{"formula": "cubic boron monoarsenide", "sg": "No. 216", "case": "complex of an As monovacancy and the H interstitial, C3v-symmetric defect, net charge +1", "xc": "HSE06 at r2SCAN's lattice", "length of the H–B bond at the defect center in a supercell of 64 lattice sites with single-k-point sampling [Å]": 1.205}
{"formula": "boron nitride (BN)", "sg": "No. 216", "case": "complex of a N monovacancy and the H interstitial, charge state +1, approximately C_3v symmetry", "xc": "PBEsol at r2SCAN's lattice", "d(H–B) at the defect [Å]": 1.243}